Calculated properties

formula, case, functional, remark, result
F-43m CdTe containing 2.3×10²⁰ cm⁻³ of As_Te defects (1.56% of Te sites), "periodic array of neutral dopants, at the undoped r2SCAN+rVV10 lattice, no spin-orbit coupling", TASK on r2SCAN geometries, not checked against measurements, shift on doping of the lowest level into which the valence band edge splits -0.251 eV; spectral weight of the lowest level into which the valence band edge splits 10 %; shift on doping of the second-lowest level into which the valence band edge splits 0.060 eV; spectral weight of the second-lowest level into which the valence band edge splits 90 %
hexagonal GaN (P63mc) with Ca substituting for 6.25% of the Ga atoms (2.7×10²¹ cm⁻³), "periodic array of neutral dopants, at the undoped r2SCAN lattice, no spin-orbit coupling", TASK on r2SCAN geometries, not checked against measurements; the valence band edge is ill-defined, shift on doping of the lowest level into which the valence band edge splits (minority spin) -0.098 eV; spectral weight of the lowest level into which the valence band edge splits (minority spin) 63 %; shift on doping of the second-lowest level into which the valence band edge splits (minority spin) 0.361 eV; spectral weight of the second-lowest level into which the valence band edge splits (minority spin) 30 %
F-43m GaP containing 7.7×10²⁰ cm⁻³ of Ge_P defects (3.12% of P sites), "periodic array of neutral dopants, at the undoped r2SCAN lattice, no spin-orbit coupling", DFT (r2SCAN), not checked against measurements, shift on doping of the lowest level into which the valence band edge splits -0.590 eV; spectral weight of the lowest level into which the valence band edge splits 13 %; shift on doping of the second-lowest level into which the valence band edge splits 0.195 eV; spectral weight of the second-lowest level into which the valence band edge splits 86 %
"hexagonal SiC (4H, P6₃mc) with 3.0×10²¹ Cd atoms/cm³ occupying 6.25% of the Si positions", "periodic array of neutral dopants, site beside 4 C (hexagonal), at the undoped r2SCAN lattice, site symmetry 3m, no spin-orbit coupling", LAK on r2SCAN geometries, "not checked against measurements; another form is close in energy, and other methods may prefer it; the valence band edge is ill-defined", shift on doping of the lowest level into which the valence band edge splits (majority spin) -0.233 eV; spectral weight of the lowest level into which the valence band edge splits (majority spin) 68 %; shift on doping of the second-lowest level into which the valence band edge splits (majority spin) 1.034 eV; spectral weight of the second-lowest level into which the valence band edge splits (majority spin) 20 %
"orthorhombic MgZnO2 (Pmc2₁) doped with Hf at 3.12% of the Zn sites, i.e. 6.6×10²⁰ Hf per cm³", "ordered alloy, periodic array of neutral dopants, at the undoped r2SCAN lattice, no spin-orbit coupling", DFT (r2SCAN), not checked against measurements, shift on doping of the lowest level into which the valence band edge splits -0.046 eV; spectral weight of the lowest level into which the valence band edge splits 16 %; shift on doping of the second-lowest level into which the valence band edge splits 0.009 eV; spectral weight of the second-lowest level into which the valence band edge splits 66 %
"orthorhombic MgZnO2 (Pmc2₁) doped with Sn at 3.12% of the Mg sites, i.e. 6.6×10²⁰ Sn per cm³", "ordered alloy, periodic array of neutral dopants, at the undoped r2SCAN lattice, no spin-orbit coupling", LAK on r2SCAN geometries, not checked against measurements, shift on doping of the lowest level into which the valence band edge splits -0.249 eV; spectral weight of the lowest level into which the valence band edge splits 9 %; shift on doping of the second-lowest level into which the valence band edge splits -0.008 eV; spectral weight of the second-lowest level into which the valence band edge splits 67 %; shift on doping of the third-lowest level into which the valence band edge splits 0.136 eV; spectral weight of the third-lowest level into which the valence band edge splits 17 %
4H-SiC (P63mc) with Pb on 2.78% of the Si sites (1.3×10²¹ cm⁻³), "periodic array of neutral dopants, site beside 4 C (hexagonal), at the undoped r2SCAN lattice, site symmetry 3m, no spin-orbit coupling", TASK on r2SCAN geometries, "not checked against measurements; another form is close in energy, and other methods may prefer it", shift on doping of the lowest level into which the valence band edge splits -0.403 eV; spectral weight of the lowest level into which the valence band edge splits 18 %; shift on doping of the second-lowest level into which the valence band edge splits 0.092 eV; spectral weight of the second-lowest level into which the valence band edge splits 78 %
"hexagonal SiC (4H, P6₃mc) with 1.3×10²¹ O atoms/cm³ occupying 2.78% of the Si positions", "periodic array of neutral dopants, site beside 4 C (hexagonal), at the undoped r2SCAN lattice, site symmetry m, no spin-orbit coupling", DFT (r2SCAN), "not checked against measurements; another form is close in energy, and other methods may prefer it", shift on doping of the lowest level into which the valence band edge splits (minority spin) -0.398 eV; spectral weight of the lowest level into which the valence band edge splits (minority spin) 10 %; shift on doping of the second-lowest level into which the valence band edge splits (minority spin) -0.119 eV; spectral weight of the second-lowest level into which the valence band edge splits (minority spin) 7 %; shift on doping of the third-lowest level into which the valence band edge splits (minority spin) 0.019 eV; spectral weight of the third-lowest level into which the valence band edge splits (minority spin) 39 %
ZnO (P63mc) with Ge on 6.25% of the Zn sites (2.6×10²¹ cm⁻³), "periodic array of neutral dopants, at the undoped r2SCAN lattice, site symmetry m, no spin-orbit coupling", HSE06 on r2SCAN geometries, not checked against measurements, shift on doping of the lowest level into which the valence band edge splits -0.164 eV; spectral weight of the lowest level into which the valence band edge splits 22 %; shift on doping of the second-lowest level into which the valence band edge splits -0.039 eV; spectral weight of the second-lowest level into which the valence band edge splits 36 %; shift on doping of the third-lowest level into which the valence band edge splits 0.019 eV; spectral weight of the third-lowest level into which the valence band edge splits 9 %
hexagonal ZnO (P63mc) with As substituting for 2.78% of the Zn atoms (1.2×10²¹ cm⁻³), "periodic array of neutral dopants, at the undoped r2SCAN lattice, site symmetry m, no spin-orbit coupling", TASK on r2SCAN geometries, "not checked against measurements; another form is close in energy, and other methods may prefer it", shift on doping of the lowest level into which the valence band edge splits -0.023 eV; spectral weight of the lowest level into which the valence band edge splits 42 %; shift on doping of the second-lowest level into which the valence band edge splits 0.037 eV; spectral weight of the second-lowest level into which the valence band edge splits 39 %